formula  space group  theory  remark  E_form [eV per atom]
BaSrIn2  P4/mmm, tetragonal  GGA-PBEsol  -  -0.45
Ti3SnC  Pm-3m, cubic  PET-OMAD-S (machine-learned potential)  -  -0.71
HfAgCuIn  F-43m, cubic  GGA-PBEsol  -  -0.11
SrCu2Si  P6_3/mmc, hexagonal  OFR2  -  -0.30
V3W2  I4/mmm, tetragonal  RPA@r2SCAN  -  -0.01
InGaPSb  P3m1  r²SCAN  -  -0.30
RbRhTe2  P-3m1, trigonal  DFT-LDA  doubtful: it includes the strain energy of another functional's geometry  -0.62
TaRu2Cu  I-4m2  GGA-PBEsol  -  -0.03
TaW2MoAs4  Amm2  r2SCAN+SOC  -  -0.16
Cs2Pt3Se4  Fmmm  DFT-LDA  doubtful: it includes the strain energy of another functional's geometry  -0.68
Be2Zn2Te3S  Pm, monoclinic  SG4  -  -0.40
Sr2IrRuFe2Ge4  C222  DFT-LDA  doubtful: it includes the strain energy of another functional's geometry  -0.41
Li2Pb  Cmcm, orthorhombic  MACE-MPA-0 (machine-learned potential)  -  -0.29
VTiSi2C4  P3m1, trigonal  HSE  -  -0.14
YAgPb2S4  P2/m  r²SCAN  -  -1.08
TaVSn  Imma, orthorhombic  HSE  doubtful: it includes the strain energy of another functional's geometry  0.05
BaCaCu4Si4  Cmmm, orthorhombic  GGA-PBEsol  -  -0.36
LiMgBO3  P-1, triclinic  r2SCAN+D3(BJ)-ATM  doubtful: it includes the strain energy of another functional's geometry  -2.73
Ba4Si3O10  I4/mmm, tetragonal  SOGGA  -  -2.74
Ir2Si  Fm-3m, cubic  PET-OMAD-S (machine-learned potential)  -  -0.51
BaAuZn2Sn  I4mm  HSE  -  -0.47
Sc2TeS  R-3m, rhombohedral  r2SCAN+rVV10+SOC  -  -1.78
MoCu2  R-3m, rhombohedral  r²SCAN  -  0.30
Ba3SrSn2S8  C2, monoclinic  BEEF-vdW  -  -1.56
BaZn  R-3m  r²SCAN  -  -0.20
Sc5InN6  P2/m, monoclinic  vdW-DF2  doubtful: it includes the strain energy of another functional's geometry  -1.56
Cs2Ag2ZnHgSe4  C222, orthorhombic  rMS-RPBEl  -  -0.56
HgBiOSe  C2  GGA-PBEsol  -  -0.66
BaPt5  P6/mmm, hexagonal  r2SCAN+D3(BJ)-ATM  -  -0.56
NbCo2Cu  P4/mmm, tetragonal  GGA-PBEsol  -  -0.11
Ti3W2Si2C7  R3m  GGA-PBEsol  -  0.08
CdGeN2  I-42d, tetragonal  r²SCAN  -  -0.10